First-principles data

mBEEF run on HS2Ta (space group R3m), I_S (site 1 of 2), 1 in 14 finished: calculated widest gap near the Fermi level = 2.118 eV, calculated gap between filled and empty levels = 0.000 eV
r²SCAN run on Y2LuScO6 (space group P-6m2), Cl substituting for O (next to 3 Lu), 1 in 18 (remark: doubtful) finished: calculated widest gap near the Fermi level = 3.201 eV
RS-DDH run on Be2CsI5 (space group C2), Br_I (site 1 of 3), 1 in 20 finished: calculated widest gap near the Fermi level = 6.169 eV, calculated gap between filled and empty levels = 6.169 eV
HISS run on B-Ta2O5 (space group C2/c), Ir substituting for Ta, 25% Ir (remark: doubtful) finished: calculated widest gap near the Fermi level = 1.933 eV [expt.: undoped Ta2O5 (phase not stated): band gap 4.2 eV (300 K)]
r²SCAN run on Cl8FRe3 (space group P1), close pair finished: calculated widest gap near the Fermi level = 0.945 eV, calculated gap between filled and empty levels = 0.945 eV
r²SCAN run on Ga3In3SSe5, Ge_Ga (next to 1 In, 2 S and 1 Se) in a sheet, 1 in 9 finished: calculated widest gap near the Fermi level = 1.028 eV, calculated gap between filled and empty levels = 0.000 eV
HSE run on galena (PbS) (space group Fm-3m) finished: calculated widest gap near the Fermi level = 0.754 eV, calculated gap between filled and empty levels = 0.754 eV [expt.: band gap 0.42 eV (300 K)]
GW (G₀W₀@r2SCAN) run on As2Ga3InSb2 (space group C2), Al_In, 1 in 4 finished: calculated widest gap near the Fermi level = 0.920 eV, calculated gap between filled and empty levels = 0.920 eV
r2SCAN+D3(BJ) run on HfS4Sn (space group P-3m1), Al_Sn, 16.7% Al finished: calculated widest gap near the Fermi level = 0.974 eV, calculated gap between filled and empty levels = 0.000 eV
r2SCAN+D3(BJ)-ATM run on Ba2BiKO (space group P4/mmm), V_Bi^{×}, 40-atom cell finished: calculated widest gap near the Fermi level = 0.403 eV, calculated gap between filled and empty levels = 0.000 eV
r2SCAN50 run on WMo3S2Se6 (space group Pm) finished: calculated widest gap near the Fermi level = 2.953 eV, calculated gap between filled and empty levels = 2.953 eV
MN15 run on GeCu2O4 (space group C2/c), Au substituting for Cu, 1 in 8 (remark: doubtful: a hybrid seldom loses a moment, so this one has probably kept a false state from its start) finished: calculated widest gap near the Fermi level = 2.949 eV, calculated gap between filled and empty levels = 2.949 eV, net spin moment of the cell = 0.001 μB, largest spin moment on one atom = 0.707 μB
r²SCAN run on Ba6ZrO8 (space group I4/mmm), La substituting for Ba, 1 in 12 finished: calculated widest gap near the Fermi level = 3.017 eV, calculated gap between filled and empty levels = 0.000 eV
GGA-PBEsol run on GeSi (space group R3m), Si_Ge^{×} (site 4 of 8), 48-atom cell finished: calculated widest gap near the Fermi level = 0.329 eV, calculated gap between filled and empty levels = 0.329 eV [expt.: Si0.5Ge0.5 (alloy, amorphous): optical gap 1.43 eV (film, hydrogenated a-Si,Ge:H, about 50 at.% Ge, magnetron sputtered, Tauc plot)]
HSE run on GeSH2 (space group Cm), Si substituting for Ge, 1 in 9 finished: calculated widest gap near the Fermi level = 2.826 eV, calculated gap between filled and empty levels = 2.826 eV
HSE run on CdS2Te2Zn3 (space group Cm) finished: calculated widest gap near the Fermi level = 0.937 eV, calculated gap between filled and empty levels = 0.937 eV
GW (G₀W₀@r2SCAN) run on wolframite-type scandium orthotantalate (space group P2/c), Al_Sc, 1 in 4 finished: calculated widest gap near the Fermi level = 5.912 eV, calculated gap between filled and empty levels = 5.912 eV
RS-DDH run on Sc4InAl2N7 (space group Cm) finished: calculated widest gap near the Fermi level = 1.958 eV, calculated gap between filled and empty levels = 1.958 eV
HSE run on AlCuS4Zn2 (space group I-42m), Pb_Al, 1 in 5 finished: calculated widest gap near the Fermi level = 1.620 eV, calculated gap between filled and empty levels = 0.593 eV, net spin moment of the cell = 1 μB, largest spin moment on one atom = 0.146 μB
HSE run on Bi2O5Sr2 (space group Pnma), Ti_Bi (site 2 of 2), 1 in 8 (remark: doubtful) finished: calculated widest gap near the Fermi level = 1.651 eV
sX-LDA run on magnesium fluorozirconate (space group Fm-3m), Ta_Zr, 1 in 4 finished: calculated widest gap near the Fermi level = 6.597 eV, calculated gap between filled and empty levels = 1.920 eV, net spin moment of the cell = 1 μB, largest spin moment on one atom = 0.841 μB
DFT-LDA run on AlGa2P3 (space group P-4m2) finished: calculated widest gap near the Fermi level = 1.438 eV, calculated gap between filled and empty levels = 1.438 eV
DSH run on Al2GaInN4 (space group P-42c), V_Ga^{×}, 32-atom cell (remark: doubtful) finished: calculated widest gap near the Fermi level = 0.751 eV
WC run on MgGeP2 (space group I-42d) finished: calculated widest gap near the Fermi level = 1.394 eV, calculated gap between filled and empty levels = 1.394 eV [expt.: MgGeP2 (sphalerite, F-43m): band gap 2.0 eV]